DFT results

- rubidium lanthanum copper selenide RbLaCuSe<sub>3</sub> (Cmcm): hybrid DFT (HSE06) size of the largest magnetic moment inside any copper atomic sphere 0.38 μ_B, size of the largest magnetic moment inside any selenium atomic sphere 0.14 μ_B
- CsRb2MoCl8 (P2/m): hybrid DFT (HSE06) size of the largest magnetic moment inside any molybdenum atomic sphere 1.39 μ_B, size of the largest magnetic moment inside any chlorine atomic sphere 0.12 μ_B
- Mn<sub>2</sub>(PO<sub>4</sub>)Cl (Pna2<sub>1</sub>): hybrid DFT (HSE06) size of the largest magnetic moment inside any manganese atomic sphere 4.22 μ_B
- copper nickel oxide Cu<sub>2</sub>NiO<sub>4</sub> (C2/m): hybrid DFT (HSE06) size of the largest magnetic moment inside any nickel atomic sphere 1.67 μ_B
- rubidium potassium cobalt chloride RbKCo<sub>2</sub>Cl<sub>8</sub> (P-1): hybrid DFT (HSE06) size of the largest magnetic moment inside any cobalt atomic sphere 2.93 μ_B, size of the largest magnetic moment inside any chlorine atomic sphere 0.17 μ_B
- Li2MnCl4 (Imma): hybrid DFT (HSE06) size of the largest magnetic moment inside any manganese atomic sphere 4.49 μ_B
- rubidium gold fluoride RbAu<sub>2</sub>F<sub>8</sub> (P-1): hybrid DFT (HSE06) size of the largest magnetic moment inside any gold atomic sphere 0.20 μ_B, size of the largest magnetic moment inside any fluorine atomic sphere 0.13 μ_B
- MnCmTeO<sub>6</sub> (C2/c): hybrid DFT (HSE06) magnitude of the largest Cm magnetic moment within an atomic sphere 6.46 μ_B, size of the largest magnetic moment inside any manganese atomic sphere 3.35 μ_B
- Mg(O<sub>2</sub>)F<sub>2</sub> (C2/m): hybrid DFT (HSE06) size of the largest magnetic moment inside any oxygen atomic sphere 0.56 μ_B
- Cs3AgF7 (P4/mbm): hybrid DFT (HSE06) size of the largest magnetic moment inside any silver atomic sphere 0.38 μ_B, size of the largest magnetic moment inside any fluorine atomic sphere 0.16 μ_B
- rubidium palladium oxide Rb<sub>3</sub>Pd<sub>2</sub>O<sub>4</sub> (Cmcm): hybrid DFT (HSE06) size of the largest magnetic moment inside any palladium atomic sphere 0.32 μ_B, size of the largest magnetic moment inside any oxygen atomic sphere 0.12 μ_B
- Cr(OH)F (P212121): hybrid DFT (HSE06) size of the largest magnetic moment inside any chromium atomic sphere 3.10 μ_B
- potassium osmium oxide KOs<sub>2</sub>O<sub>8</sub> (P-1): hybrid DFT (HSE06) size of the largest magnetic moment inside any osmium atomic sphere 0.17 μ_B
- thallium iron bromide Tl<sub>3</sub>Fe<sub>2</sub>Br<sub>8</sub> (P1): hybrid DFT (HSE06) size of the largest magnetic moment inside any iron atomic sphere 3.91 μ_B, size of the largest magnetic moment inside any bromine atomic sphere 0.14 μ_B
- Ni<sub>5</sub>(Se<sub>2</sub>O<sub>5</sub>)<sub>2</sub>(HSeO<sub>3</sub>)<sub>2</sub>Cl<sub>4</sub> (C2/c): hybrid DFT (HSE06) size of the largest magnetic moment inside any nickel atomic sphere 1.72 μ_B
- lithium manganese iron oxide Li<sub>3</sub>Mn<sub>2</sub>FeO<sub>6</sub> (C2/m): hybrid DFT (HSE06) size of the largest magnetic moment inside any iron atomic sphere 3.96 μ_B, size of the largest magnetic moment inside any manganese atomic sphere 3.29 μ_B, size of the largest magnetic moment inside any oxygen atomic sphere 0.20 μ_B